DFT results

ordered ZrRhAs₀.₅P₀.₅ [P4̄m2, tetragonal] | DD-RSH-CAM | calculated direct gap E_g,dir: 1.714 eV
Al1 Ca1 Rh1 Zr1 [F4̄3m, cubic] | HSE06 hybrid DFT | calculated direct gap E_g,dir: 1.721 eV